Simulation summary

Within LAK on r2SCAN geometries, a Ga atom (bonded to 4 O; 2.47 Å from the defect) at an O vacancy holding one H (charge -1; as H on metal; the missing O was bonded to 3 In; nearest metals In at 1.9 Å, In at 1.9 Å, In at 2.0 Å, Zn at 2.9 Å and Ga at 3.5 Å) in amorphous InGaZnO4 cooled from the melt at 3 K/ps (remark: such values missed their lab check; a learned potential made the glass; metals trap two of the electrons, and in HSE06 such forms are almost never as stable as charge +1; includes a lasting rearrangement of the glass) is found to have a quadrupole coupling C_Q of ⁷¹Ga of 27.1 MHz.